DFT results

* interstitial Ga near the interface of amorphous Al2O3 on amorphous InGaZn4O7, 0.2 Å into the amorphous Al2O3 from interface 1, bonded to 4 O at charge +3, bonded to 3 O + 2 Zn at charge +1: DFT-r2SCAN (remark: one site in one model; a metastable level in HSE06; not converged with the cell's size; the same calculation in HSE06 missed its lab check) defect level (+2/+1) above EV of a-InGaZn4O7 1.08 eV